Simulation summary

Compound, Space group, System, Functional, Remark, Result
IrO2, #136, "H trapped at a vacancy of O, hydrogen with 3 Ir and 1 O in its coordination shell", r2SCAN meta-GGA, -, vibrational energy ħω of H in the fixed host (lowest of three modes) 81 meV; vibrational energy ħω of H in the fixed host (middle of three modes) 103 meV; vibrational energy ħω of H in the fixed host (highest of three modes) 156 meV
Hf, #194, "interstitial H (H_i) diffusion, H in 3-fold Hf coordination at the rate-determining saddle point for three-dimensional diffusion", r2SCAN meta-GGA, -, vibrational energy ħω of H in the fixed host (lower of two modes across the path) 194 meV; vibrational energy ħω of H in the fixed host (higher of two modes across the path) 199 meV
OsAl, #221, "interstitial H (H_i) diffusion, highest saddle point along the three-dimensional migration path, H adjacent to 3 Os and 2 Al", r2SCAN meta-GGA, -, vibrational energy ħω of H in the fixed host (lower of two modes across the path) 198 meV; vibrational energy ħω of H in the fixed host (higher of two modes across the path) 198 meV
TaN, P-6m2, "interstitial H, most stable site, H next to 3 Ta and 6 N", r2SCAN meta-GGA, -, vibrational energy ħω of H in the fixed host (lowest of three modes) 97 meV; vibrational energy ħω of H in the fixed host (middle of three modes) 262 meV; vibrational energy ħω of H in the fixed host (highest of three modes) 262 meV
Nb, Im-3m, "H trapped at a vacancy, H next to 5 Nb", r2SCAN meta-GGA, -, vibrational energy ħω of H in the fixed host (lowest of three modes) 67 meV; vibrational energy ħω of H in the fixed host (middle of three modes) 67 meV; vibrational energy ħω of H in the fixed host (highest of three modes) 163 meV
RuAl, #221, "H trapped at a vacancy of Ru, H in 1-fold Ru coordination", r2SCAN meta-GGA, -, vibrational energy ħω of H in the fixed host (lowest of three modes) 76 meV; vibrational energy ħω of H in the fixed host (middle of three modes) 76 meV; vibrational energy ħω of H in the fixed host (highest of three modes) 221 meV
Ni, Fm-3m, "H migration by the interstitial mechanism, ferromagnetic, at the highest saddle for diffusion in three dimensions, H next to 3 Ni", RPBE, -, vibrational energy ħω of H in the fixed host (lower of two modes across the path) 191 meV; vibrational energy ħω of H in the fixed host (higher of two modes across the path) 191 meV
VC, #225, "H interstitial (H_i), most favorable position, H 1-fold coordinated by C", r2SCAN meta-GGA, "run without spin, though r2SCAN would give the crystal moments", vibrational energy ħω of H in the fixed host (lowest of three modes) 138 meV; vibrational energy ħω of H in the fixed host (middle of three modes) 138 meV; vibrational energy ħω of H in the fixed host (highest of three modes) 292 meV
W2C, #162, "H interstitial (H_i), other low-energy H position, 6 W + 2 C coordination, distance to nearest ideal W site 2.10 Å", r2SCAN meta-GGA, -, vibrational energy ħω of H in the fixed host (lowest of three modes) 33 meV; vibrational energy ħω of H in the fixed host (middle of three modes) 33 meV; vibrational energy ħω of H in the fixed host (highest of three modes) 129 meV
NbAl3, I4/mmm, "H trapped at a vacancy of Nb, H next to 4 Al", r2SCAN meta-GGA, -, vibrational energy ħω of H in the fixed host (lowest of three modes) 78 meV; vibrational energy ħω of H in the fixed host (middle of three modes) 78 meV; vibrational energy ħω of H in the fixed host (highest of three modes) 98 meV
TiSi2, #70, "H interstitial (H_i), other low-energy H position, 2 Si + 2 Ti coordination, distance to nearest ideal Si site 1.50 Å", r2SCAN meta-GGA, -, vibrational energy ħω of H in the fixed host (lowest of three modes) 91 meV; vibrational energy ħω of H in the fixed host (middle of three modes) 137 meV; vibrational energy ħω of H in the fixed host (highest of three modes) 195 meV
ZrB2, #191, "H trapped at a vacancy of B, H in 1-fold B coordination", r2SCAN meta-GGA, -, vibrational energy ħω of H in the fixed host (lowest of three modes) 53 meV; vibrational energy ħω of H in the fixed host (middle of three modes) 97 meV; vibrational energy ħω of H in the fixed host (highest of three modes) 240 meV
Ni2Si, #62, "H trapped at a vacancy of Si, H in 5-fold Ni coordination", r2SCAN meta-GGA, -, vibrational energy ħω of H in the fixed host (lowest of three modes) 76 meV; vibrational energy ħω of H in the fixed host (middle of three modes) 100 meV; vibrational energy ħω of H in the fixed host (highest of three modes) 102 meV
Al3Sc, #221, "H interstitial (H_i), lowest-energy site, H coordinated by 2 Al and 2 Sc", r2SCAN meta-GGA, -, vibrational energy ħω of H in the fixed host (lowest of three modes) 87 meV; vibrational energy ħω of H in the fixed host (middle of three modes) 124 meV; vibrational energy ħω of H in the fixed host (highest of three modes) 141 meV
Zr, #194, "H trapped at a vacancy, H in 3-fold Zr coordination", r2SCAN meta-GGA, -, vibrational energy ħω of H in the fixed host (lowest of three modes) 88 meV; vibrational energy ħω of H in the fixed host (middle of three modes) 122 meV; vibrational energy ħω of H in the fixed host (highest of three modes) 173 meV
Ti2CN, I41/amd, "H migration by the interstitial mechanism, at the highest saddle for diffusion in three dimensions, H next to 2 C and 4 Ti and 2 N", r2SCAN meta-GGA, -, vibrational energy ħω of H in the fixed host (lower of two modes across the path) 109 meV; vibrational energy ħω of H in the fixed host (higher of two modes across the path) 237 meV
IrAl, #221, "H trapped at a vacancy of Al, H in 2-fold Ir coordination", r2SCAN meta-GGA, "the real crystal is probably full of vacancies, unlike this ideal one", vibrational energy ħω of H in the fixed host (lowest of three modes) 45 meV; vibrational energy ħω of H in the fixed host (middle of three modes) 154 meV; vibrational energy ħω of H in the fixed host (highest of three modes) 158 meV
Au, #225, "H interstitial (H_i), another low-energy configuration, H with 3 neighboring Au, 1.73 Å from the closest Au site of the perfect crystal", r2SCAN meta-GGA, -, vibrational energy ħω of H in the fixed host (lowest of three modes) 50 meV; vibrational energy ħω of H in the fixed host (middle of three modes) 109 meV; vibrational energy ħω of H in the fixed host (highest of three modes) 109 meV
VSi2, #180, "H trapped at a vacancy of Si, hydrogen with 2 V and 1 Si in its coordination shell", r2SCAN meta-GGA, -, vibrational energy ħω of H in the fixed host (lowest of three modes) 72 meV; vibrational energy ħω of H in the fixed host (middle of three modes) 123 meV; vibrational energy ħω of H in the fixed host (highest of three modes) 133 meV
RuSi, Pm-3m, "H trapped at a vacancy of Ru, H next to 1 Ru and 4 Si", r2SCAN meta-GGA, -, vibrational energy ħω of H in the fixed host (lowest of three modes) 82 meV; vibrational energy ħω of H in the fixed host (middle of three modes) 82 meV; vibrational energy ħω of H in the fixed host (highest of three modes) 230 meV
WN, #221, "interstitial H (H_i) diffusion, highest saddle point along the three-dimensional migration path, H adjacent to 3 N and 3 W", r2SCAN meta-GGA, -, vibrational energy ħω of H in the fixed host (lower of two modes across the path) 76 meV; vibrational energy ħω of H in the fixed host (higher of two modes across the path) 107 meV